tetragonal NbVSi [P4/nmm, No. 129] by HSE → calculated E_g 0.0 eV
MoRh2Cu [I4/mmm] by LDA → calculated E_g 0.0 eV
rhombohedral Sn5C3 [R3m, No. 160] by r²SCAN → calculated E_g 0.0 eV
K2Li2SnTe4 [C222] by GGA-PBEsol → calculated E_g 0.7 eV